Calculated properties

DFT-PBEsol gives a (010)-oriented surface of monoclinic PdPt2Co3O6 (palladium platinum cobalt oxide) [C2/m, No. 12] (4.2 Å slab) a net moment of 0.28 μB/atom.
revPBE predicts that the neutral point defect Vac_As (next to 1 Ga and 3 In) in trigonal In2GaAs2Sb [P3m1, No. 156] (24-atom simulation cell) has a density of states within about 0.4 eV of the Fermi level of 0.186 states/eV per atom.
DFT-PBEsol predicts that a (001)-oriented surface of monoclinic IrPtSi2 (iridium platinum silicide) [P2_1/m, No. 11] (18.1 Å slab) has a work function of 4.78 eV.
DFT-r2SCAN gives orthorhombic Ta2WMo intermetallic [Immm, No. 71] a density of states within about 0.2 eV of the Fermi level of 0.696 states/eV per atom and a mean Fermi velocity of 5.981 10⁵ m/s.
PET-OMAD-S (machine-learned potential) gives monoclinic SnGe5C6 [Cm, No. 8] a bulk modulus of 167 GPa.
DFT-PBEsol predicts that Pd4S [P-421c] has a lattice constant a of 5.100 Å, a lattice constant c of 5.544 Å, a density of 10.54 g/cm³, a mean distance to the nearest neighbour of 2.334 Å and a shortest distance between two atoms of 2.334 Å. Experimentally, Pd4S (P-421c) has a = 5.115, c = 5.59 Å (tetragonal, Pd4Se type) and a density of 10.27 g/cm³ (single crystal, 298 K).
DFT-PBEsol predicts that the point defect Bi_Se in trigonal Cd2HgSeTe2 [P3m1, No. 156] (1/4 substitution) has a lattice constant a of 4.547 Å, a lattice constant c of 11.04 Å, a mean distance from the doped site to its 4 nearest neighbours of 2.826 Å and a change in volume per atom of 1.966 %.
DFT (LDA) gives monoclinic CdZn2STe2 [Cm, No. 8] a calculated widest gap near the Fermi level of 0.651 eV and a calculated gap between filled and empty levels of 0.651 eV.
DFT (LDA) predicts that an isolated sheet of rhombohedral bismuth telluride [R-3m, No. 166] (number of layers: 3) has a hole mass (harmonic mean over directions) of 1.106 m_e.
HSE06@PBE gives an isolated sheet of CdI2-type hafnium disulfide (1 monolayer) an ionization energy of 6.94 eV.
optB88-vdW predicts that an isolated sheet of hexagonal tantalum diselenide [P6_3/mmc, No. 194] (number of layers: 2) has a density of states within about 0.2 eV of the Fermi level of 0.831 states/eV per atom.
RPBE predicts that a sheet of AlGa7Te2Se2S4 (remark: doubtful: it includes the strain energy of another functional's geometry) has an energy of mixing from Al4TeSeS2 and Ga4TeSeS2 as such sheets of 3.090 meV/atom.
DFT-PBE gives monoclinic GaAl5P2As4 [Cm, No. 8] a lattice constant a of 6.927 Å, a lattice constant b of 12.00 Å, a lattice constant c of 6.929 Å, a density of 3.463 g/cm³, a mean distance to the nearest neighbour of 2.426 Å and a β of the conventional cell of 109.5 °.
DFT-PBEsol gives the neutral point defect Vac_N (next to 6 Hf) in trigonal Hf2TiCN2 [P3m1, No. 156] (24-atom supercell, elemental reference states) a defect formation energy of 3.67 eV.
MACE-MPA-0 (machine-learned potential) predicts that trigonal AlIn3Ga4O12 (aluminum indium gallium oxide) [P-3m1, No. 164] has a bulk modulus of 165 GPa.
PBE+D3(BJ) gives a (001)-oriented surface of orthorhombic barium carbonate [Pnma, No. 62] (17.7 Å slab) an electron affinity of 0.53 eV.
PBE+D3 gives Br substituting for S (site 2 of 2) in AlPS4 [P222] (1 in 16) a calculated widest gap near the Fermi level of 1.599 eV and a calculated gap between filled and empty levels of 0.496 eV.
DFT-PBEsol gives the neutral point defect H_i in monoclinic Ge3Si6C [Cm, No. 8] (30-atom supercell, elemental reference states) a defect formation energy of -0.28 eV.
PBEsol+D3 predicts that a (0001)-oriented surface of β-tin nitride (8.7 Å slab) (remark: doubtful: it includes the strain energy of another functional's geometry) has a surface energy of 1.73 J/m2.
DFT-r2SCAN predicts that the (001) surface of rock-salt AgCl [Fm-3m] (16.3 Å film) has an ionization energy of 5.67 eV. In experiments on AgCl (Fm-3m), the ionisation energy is 7.55 eV (UPS).
DFT-PBE gives a (100) thin film of tantalum trialuminide (~8 Å thick, outermost Al replaced by Ni) a density of states within about 0.2 eV of the Fermi level of 0.924 states/eV per atom.
DFT-r2SCAN predicts that the neutral point defect Vac_C in cubic niobium carbide (54-atom simulation cell) has a mean outward shift of the defect site's first shell of neighbours of 0.091 Å and a largest shift of a host atom of 0.091 Å.
DFT-PBEsol predicts that a (100)-oriented surface of tetragonal indium bismuthide [P4/nmm, No. 129] (9.8 Å slab) (remark: doubtful) has a density of states within about 0.2 eV of the Fermi level of 0.407 states/eV per atom.
TPSS gives fcc aluminum a density of states within about 0.4 eV of the Fermi level of 0.414 states/eV per atom.
DFT-r2SCAN predicts that a (100)-oriented surface of tetragonal ThSbTe [P4/nmm, No. 129] (8.8 Å slab) has an ionization energy of 4.42 eV.
DFT-r2SCAN predicts that the neutral point defect Se_Cd (next to 3 Se and 1 Te) in orthorhombic Cd3Se2Te [Cmc2_1, No. 36] (36-atom supercell, elemental reference states) has a defect formation energy of 2.89 eV.
DFT-PBE gives a (11-20)-oriented surface of trigonal Co2NiSi6 (cobalt nickel silicide) [P-3m1, No. 164] (3.8 Å slab) a mean distance to the nearest neighbour of 2.298 Å, a distance between the film's outermost nuclei of 2.112 Å and a shortest distance between two atoms of 2.280 Å.
DFT-PBEsol gives orthorhombic YTaMo2W2 intermetallic [Imm2, No. 44] an energy of formation of 0.10 eV/atom.
DFT-r2SCAN gives a (10-10)-oriented surface of rhombohedral WTeO6 [R-3, No. 148] (5.9 Å slab) a calculated smallest direct gap of 2.405 eV.
DFT-PBEsol predicts that the point defect Ga_Al (site 1 of 2) in triclinic Li9Al4 intermetallic [P-1, No. 2] (1/8 substitution) has a substitution energy of -0.45 eV.
PET-OMAD-S (machine-learned potential) predicts that a (111)-oriented surface of vacancy-ordered double perovskite rubidium hexachloropalladate [Fm-3m, No. 225] (17.1 Å slab) has a surface energy of 0.07 J/m2.
DFT-PBEsol predicts that a (10-10)-oriented surface of wurtzite magnesium oxide [P6_3mc, No. 186] (8.6 Å slab) has a surface energy of 1.40 J/m2. In the lab, MgO (Fm-3m) shows a mean surface energy of 1 J/m² (298 K, in vacuum).